First-principles data

Ti in an interstitial position in diamond cubic silicon (charge +2, spin 1, about C3v symmetry, nucleus: Si with 4 Si at 2.34 to 2.47 Å and 1 Ti at 2.48 Å, 2.48 Å from the atom with the most spin, mean of 3 alike) was studied in hybrid DFT (HSE06) (remark: the isotropic part lacks core polarization), where its ²⁹Si isotropic hyperfine coupling constant equals 17.2 MHz and its ²⁹Si dipolar hyperfine coupling T (A∥ = a$_{iso}$ + 2T) equals -0.88 MHz.
Within RPBE on rescaled r²SCAN geometries, a freestanding 0.66-nm-thick (100)-oriented thin film of cobalt monosilicide (P2$_{1}$3, cubic) (12-atomic-layer slab, both sides Co/Si-terminated and cleaved 0.87 Å above the next Co/Si plane, top side covered by an ordered F overlayer (5.2 atoms nm⁻²), at 300 K, current parallel to the more conductive in-plane <100> axis) (remark: not checked against measurements; functionals differ widely on its moments; for the clean film: very sensitive to the Fermi level) is found to have a ballistic conductance normalised by that of the bare film for the same transport direction of 0.917.
Within transition-state theory on r²SCAN+rVV10, the reaction ethanedithiol → C2H5S2* + H* (by S-H scission; ethanedithiol = 1,2-ethanedithiol) on bare Cu(111) slab (lateral cell area 0.88 nm², under 10 Pa of gas) (remark: this method missed its lab check on sticking probabilities) is found to have an activation energy of the reaction from the adsorbed state, from the local Arrhenius slope at 250 °C of 0.21 eV, a log10 A (s⁻¹), reaction from the adsorbed state, 250 °C of 12.8, a log10 of the forward rate constant from the adsorbed state (s⁻¹) at 250 °C of 10.8, a log10 of the backward rate constant (s⁻¹) at 250 °C of 1.7 and a log10 of the reactive sticking probability at 250 °C of 0.0.
Within optB88-vdW//rev-vdW-DF2, WBr adsorbed on W(110) (remark: the same calculation in rev-vdW-DF2 missed its lab check; some starts fell apart, so it may be short-lived) is found to have a formation energy relative to W(s), HBr(g) and H$_{2}$(g) of -0.87 eV.
Within harmonic transition-state theory on optB88-vdW//rev-vdW-DF2, IrCl(CO)$_{3}$* → Ir(CO)$_{3}$* + Cl* on Ir(111) (remark: the same calculation in rev-vdW-DF2 missed its lab check on barriers; it probably has a faster way to split) is found to have a log10 k$_{fwd}$ (s⁻¹) at 200 °C of 11.1, a log10 k$_{fwd}$ (s⁻¹) at 300 °C of 11.3, a log10 k$_{fwd}$ (s⁻¹) at 400 °C of 11.5, a log10(k$_{rev}$/s⁻¹) at 300 °C, per site at unit coverages of 9.6 and a reactive sticking coefficient at 300 °C (log10) of 0.0.
Within HSE06 on r²SCAN geometries, Sn substituting for C at the (111) coherent twin boundary in carbon (Fd$\bar{3}$m, cubic) (in the q = 0 charge state) (remark: not checked against measurements) is found to have a ΔE$_{seg}$ (site adjacent to the fault plane, nearest position, negative = segregation favored) of -0.466 eV.
an isolated neutral Br–Bi atom pair (lowest-energy spin-unrestricted solution found) was studied in scalar-relativistic r²SCAN, where its N$_{α}$ − N$_{β}$ at R = 0.8 Å equals 2, its N$_{α}$ − N$_{β}$ at R = 0.9 Å equals 2, its N$_{α}$ − N$_{β}$ at R = 1 Å equals 2, its N$_{α}$ − N$_{β}$ at R = 1.1 Å equals 2, its N$_{α}$ − N$_{β}$ at R = 1.2 Å equals 2 and its N$_{α}$ − N$_{β}$ at R = 1.3 Å equals 2.
Within rev-vdW-DF2, the elementary step SiCl$_{2}$N(CH$_{3}$)$_{2}$* → N(CH$_{3}$)$_{2}$* + SiCl$_{2}$* on NiSi(111) with mixed Ni/Si termination (remark: not checked against measurements) is found to have a ΔE of reaction with adsorbates at infinite separation of 0.08 eV.
chlorine solute at the Σ7 CSL symmetric tilt boundary (321)[$\bar{1}$11] in fcc rhodium (1 solute atom per 0.81 nm²) was studied in DFT (r2SCAN) (remark: not checked against measurements; the host has moments that may be an artifact), where its free surface segregation energy E$_{seg}$ (bulk Rh substitutional reference, most stable site on either fracture surface, exothermic negative) equals -5.22 eV.
a free-standing (110) film of 8 cation layers cut from polar orthorhombic (Pca21) Hf0.5Zr0.5O2 (polar axis c, Hf and Zr in alternate planes, with 3 × (O replaced by 2 F) on each face per 37 Å² cell) was studied in one-shot HSE06 on r²SCAN+rVV10 orbitals and geometries (remark: not checked against measurements; it may have no barrier to the lower form; only metastable; the k-mesh can miss a band edge), where its χ (bulk CBM, two-surface average) equals 4.75 eV.
A Br atom (bonded to Ti of the surface; accepting an H bond from O) of reacted HBr (split into Br (on Ti) and H (on O)) on pristine anatase TiO$_{2}$(101) (areal coverage of 0.86 per square nanometer) was studied in r²SCAN on r²SCAN+rVV10 geometries (remark: other products may be lower), where its Q$_{Bader}$ of Br (ground state) equals -0.57 e, its Q$_{Bader}$ of Br (final state, incl. core-hole charge) equals 0.10 e and its Bader electron gain ΔN of the adsorbate in response to core ionization (overestimates the transferred charge) equals 0.33.
Within ωB97M-V//ωB97X-D3(BJ), the product complex of the gas-phase ligand exchange Ga(CH3)3 + SiH2Cl2 → Ga(CH3)2Cl + SiH2ClCH3 (singlet) (remark: not checked against measurements) is found to have a relative enthalpy at 298 K (vs. separated reactants) of -95.6 kJ/mol.
ZrO$_{2}$ (polar orthorhombic, No. 29) doped with Al and Ta on 12.5% and 12.5% of the cation sites respectively (stress-free, Zr$_{24}$Al$_{4}$Ta$_{4}$O$_{64}$ SQS supercell, one configuration) was studied in r²SCAN+rVV10 (remark: not checked against measurements; uncertain, as one strain is very soft), where its bulk modulus K (VRH) equals 160 GPa and its VRH shear modulus equals 82 GPa.
Within RPBE//rev-vdW-DF2, bond cleavage in Br$_{2}$* to give 2 Br* at the tetragonal MoSi$_{2}$(112) surface terminated by Si atoms (remark: not checked against measurements) is found to have a ΔE of reaction with adsorbates at infinite separation of -2.55 eV.
Within rev-vdW-DF2//r²SCAN+rVV10, the ligand transfer F* + SiCl2(CH3)2 → Cl* + SiFCl(CH3)2, which hands Cl to a top Zr atom (originally bonded to 6 F) on ZrF$_{4}$(100) in the β phase (1.54 nm² surface cell) (remark: not checked against measurements) is found to have an adsorption energy before reaction (negative if bound) of -0.67 eV, a ΔE$_{rxn}$ (separated reactants → separated products) of -0.15 eV, an energy change from the separated reactants to the products as adsorbed, desorption not included of -0.61 eV and a product desorption energy of 0.46 eV.
The band of the symmetric C-H stretch of CH2 bonded to C and N (mixed with the symmetric C-H stretch of CH3 bonded to N; 2 modes per cell) at the reacting site before the step O-H* + O-Hf(NEtMe)3* → (O)2Hf(NEtMe)2* + HNEtMe (earlier: Hf(NEtMe)4 binds at O-H and loses NEtMe as HNEtMe) on amorphous SiO$_{2}$ surface with 4.1 OH groups per nm² (cell area 1.5 nm²) was studied in r²SCAN+rVV10 (remark: such values missed their lab check in r2SCAN+rVV10; one small patch, and a learned potential made the glass), where its intensity-weighted harmonic frequency ΣI_iω_i/ΣI_i equals 2938 cm-1, its anharmonic frequency (Morse estimate) equals 2800 cm-1 and its harmonic vibrational frequency upon H-to-D isotopic substitution equals 2136 cm-1.
Within binary-encounter-Bethe (BEB) theory on Hartree-Fock orbitals with an ωB97M-V threshold, gaseous Ge(vinyl)3 (name: trivinylgermanium) (remark: not checked against measurements) is found to have a total electron ionization cross section at 8 eV of 0.257 Å², a total electron ionization cross section at 10 eV of 0.676 Å², a total electron ionization cross section at 12 eV of 1.59 Å², a total electron ionization cross section at 15 eV of 3.69 Å², a total electron ionization cross section at 20 eV of 7.45 Å² and a total electron ionization cross section at 30 eV of 13.0 Å².
Within ωB97M-V//ωB97X-D3(BJ), gaseous Ta(NtBu)Cl (name: (tert-butylimido)chlorotantalum) (remark: spin-contaminated) is found to have a singlet–triplet electronic energy gap (E$_{T}$ − E$_{S}$) of 0.18 eV.
A Ga atom (bonded to 5 O; 3.46 Å from the defect) at interstitial H (charge -1; as H on metal; nearest metals Ga at 1.5 Å, Ga at 1.9 Å, Ga at 2.9 Å, Ga at 3.2 Å and Ga at 3.3 Å) in amorphous Ga2O3 was studied in DFT (r2SCAN) (remark: not checked against measurements; a learned potential made the glass; usually not the lowest form at this charge; without the cell's charged background, about 0.2 eV higher per unit of positive charge; with the core hole its sign may differ), where its initial-state Ga 1s core-level binding energy shift relative to the Ga average in the defect-free film equals -0.59 eV and its defect-induced initial-state shift in the Ga 1s binding energy of the same atom equals -0.13 eV.
Within LC-ωPBE-D3(BJ)/SMD//B3LYP-D4, the aqueous cleavage of the Si-Si bond of SiH(SiH3)(OH)-SiH3 (a cluster model of silicon) by water (3 further explicit waters, in pure water, associative path) (remark: this method missed its lab check) is found to have a ΔG of the reactant complex vs. separated reactants (25 °C) of 11.8 kJ/mol, a G(first intermediate, adduct) − G(separated reactants) at 25 °C of 97.4 kJ/mol, a free energy of the second transition state (Si–Si bond breaking) with respect to the isolated reactants at 25 °C of 114.8 kJ/mol, a Gibbs energy of the 2nd intermediate with respect to the infinitely separated reactants at 25 °C (bond ruptured, new group attached to the centre) of 97.4 kJ/mol, a free energy of the H-transfer transition state TS3 relative to the isolated reactants at 25 °C of 101.5 kJ/mol and a ΔG(separated reactants → product complex) at 25 °C of -74.1 kJ/mol.
gaseous RhFCl2 (name: dichlorofluororhodium) was studied in B2GP-PLYP-D3(BJ)//ωB97X-D3(BJ) (remark: not checked against measurements; a ground state's spin is unsure), where its ionization energy (adiabatic) equals 10.13 eV.
Within rev-vdW-DF2//r²SCAN+rVV10, initially clean GaN(10$\bar{1}$0) with 3.0 adsorbed HCl molecules per nm² (0.99 nm² surface cell) is found to have a vacuum-level shift ΔE$_{vac}$ from the unmodified surface, with the slab-interior potential as reference of 1.02 eV.
Within r²SCAN+rVV10, AlMe2Cl adsorbed on a free monolayer of WSe2 (molecularly adsorbed at 0.66 per nm²) (remark: not checked against measurements) is found to have a binding energy relative to ½ (Me2AlCl)2 in the gas phase (negative = more stable than the free molecule) of 0.15 eV.
Within DFT (r2SCAN), an O atom (bonded to 2 Ga and 1 Zn; to 1 Ga and 3 Zn without the defect; 1.91 Å from the defect) at an O vacancy holding two H (charge +2; as one H on metal and a hydroxyl; the missing O was bonded to 2 Ga and 1 Zn; nearest metals Ga at 1.4 Å, Zn at 1.9 Å, Ga at 2.3 Å, Zn at 3.6 Å and Zn at 3.6 Å) in amorphous Ga-Zn-O with Ga:Zn = 1:5 (remark: not checked against measurements; a learned potential made the glass; includes a lasting rearrangement of the glass; without the cell's charged background, about 0.2 eV higher per unit of positive charge; with the core hole its sign may differ) is found to have an initial-state O 1s core-level binding energy shift relative to the O average in the defect-free film of 0.13 eV and a defect-induced initial-state shift in the O 1s binding energy of the same atom of -0.11 eV.